Calculated properties

At the DFT-LDA level, a (11-20) slab of Al2BPAs2 [#156] (3.7 Å thick film) (remark: doubtful: it includes the strain energy of another functional's geometry) shows a surface energy of 0.49 J/m². At the BLYP level, a (010) slab of Bi3AsTe3 [#11] (10.8 Å thick film) (remark: doubtful: it includes the strain energy of another functional's geometry) shows a surface energy of 0.18 J/m². At the GGA-PBEsol level, a (11-20) slab of LuLaO3 [#156] (3.7 Å thick film) shows a surface energy of 1.01 J/m². At the HSE06 hybrid DFT level, a (010) slab of Cu4Ru2La3 [#12] (8.4 Å thick film) (remark: doubtful: it includes the strain energy of another functional's geometry) shows a surface energy of 0.84 J/m². At the r2SCAN meta-GGA level, a (0001) slab of Ga8InZn6 [#148] (9.4 Å thick film) (remark: doubtful: it includes the strain energy of another functional's geometry) shows a surface energy of 0.49 J/m². At the r2SCAN meta-GGA level, a (100) slab of H2MnOCl2 [#62] (13.3 Å thick film) shows a surface energy of 0.23 J/m². At the DFT-LDA level, a (110) slab of LaSO [#64] (8.0 Å thick film) (remark: doubtful: it includes the strain energy of another functional's geometry) shows a surface energy of 1.17 J/m². According to r2SCAN meta-GGA, a (0001) slab of AmCl3 [#176] (8.2 Å thick film) (remark: doubtful: it includes the strain energy of another functional's geometry) has a surface energy of 0.23 J/m². According to DFT-LDA, a (010) slab of Sn6S2SeTe3 [#12] (19.3 Å thick film) (remark: doubtful: it includes the strain energy of another functional's geometry) has a surface energy of 0.48 J/m². At the r2SCAN+rVV10 level, a (010) slab of ZrSr2O4 [#55] (15.3 Å thick film) shows a surface energy of 1.44 J/m². At the PBEsol+D3(BJ) level, the (0001) surface of Mg2Ga [P63/mmc] (14.4 Å film) (remark: doubtful: it includes the strain energy of another functional's geometry) shows a surface energy of 0.94 J/m². At the r2SCAN meta-GGA level, a (100) slab of ordered Hf0.7Zr0.3 [#71] (9.6 Å thick film) shows a surface energy of 1.77 J/m². At the MACE-MPA-0 (machine-learned potential) level, a (11-20) slab of Y2C [#164] (5.3 Å thick film) shows a surface energy of 1.16 J/m². At the r2SCAN meta-GGA level, a (001) slab of Al2Mo [#63] (11.0 Å thick film) shows a surface energy of 2.39 J/m². According to GGA-PBEsol, the (100) surface of U2Co2Sn [P4/mbm] (10.8 Å film) has a surface energy of 1.82 J/m². According to HSE06 hybrid DFT, a (11-20) slab of Ag2CaS2 [#164] (4.1 Å thick film) has a surface energy of 0.52 J/m². According to HSE06 hybrid DFT, a (11-20) slab of Ag2SrTe2 [#164] (11.6 Å thick film) has a surface energy of 0.36 J/m². At the r2SCAN meta-GGA level, a (0001) slab of Ni2RhSc4 [#166] (7.2 Å thick film) shows a surface energy of 1.06 J/m². According to MACE-MPA-0 (machine-learned potential), a (010) slab of Sn4NiLa2 [#38] (4.5 Å thick film) has a surface energy of 0.89 J/m². At the MS-PBEl level, a (11-20) slab of WC-type ZrSe (10.6 Å thick film) (remark: doubtful: it includes the strain energy of another functional's geometry) shows a surface energy of 1.43 J/m². According to EAM (force field), a (110) slab of Co4WTi5 [#123] (4.3 Å thick film) has a surface energy of 1.75 J/m². According to r2SCAN+SOC, a (001) slab of Ga4IrCa [#51] (13.8 Å thick film) (remark: doubtful: it includes the strain energy of another functional's geometry) has a surface energy of 1.06 J/m². At the r2SCAN meta-GGA level, a (10-10) slab of Pb2Ti6O [#164] (5.1 Å thick film) shows a surface energy of 1.36 J/m². At the MS-B86bl level, a (001) slab of PdTiP [#62] (3.6 Å thick film) (remark: doubtful: it includes the strain energy of another functional's geometry) shows a surface energy of 1.80 J/m².